- Hf2FeIr2CoGa2 [P-4m2]: PBEsol+DMFT largest lasting moment of a d shell in the paramagnet 0.671 μB, largest instantaneous moment of a d shell 1.730 μB
- Fe2 Ni1 Pt1(1 0 0) slab [I-4m2, tetragonal], 5.5 Å thick layer: PBEsol+DMFT largest lasting moment of a d shell in the paramagnet 2.774 μB, largest instantaneous moment of a d shell 2.910 μB
- Fe1 Mo1 Ni1 Pt1(1 0 0) slab [I-4m2, tetragonal], 7.2 Å thick layer: PBEsol+DMFT largest lasting moment of a d shell in the paramagnet 2.597 μB, largest instantaneous moment of a d shell 2.804 μB
- As1 Nb1 Ni1 [Pnma, orthorhombic]: PBEsol+DMFT largest lasting moment of a d shell in the paramagnet 0.071 μB, largest instantaneous moment of a d shell 1.726 μB, mass enhancement of the quasiparticles 1.169
- VO [P4/nmm], (001) surface, 8.9 Å film: PBEsol+DMFT largest lasting moment of a d shell in the paramagnet 1.167 μB, largest instantaneous moment of a d shell 2.109 μB, mass enhancement of the quasiparticles 2.255
- ScCu2O4 [C2/c]: PBEsol+DMFT (remark: doubtful: the cells may differ in a second way, such as a distortion that only some of them made, so their differences needn't come from the stated change) largest lasting moment of a d shell in the paramagnet 0.336 μB, largest instantaneous moment of a d shell 0.862 μB
- Fe2 Hf3 Si4(0 1 0) slab [C2/m, monoclinic], 5.8 Å thick layer: PBEsol+DMFT largest lasting moment of a d shell in the paramagnet 1.956 μB, largest instantaneous moment of a d shell 2.338 μB
- MnCu2Ga [Fm-3m], (110) surface, 6.2 Å film: PBEsol+DMFT largest lasting moment of a d shell in the paramagnet 3.716 μB, largest instantaneous moment of a d shell 3.814 μB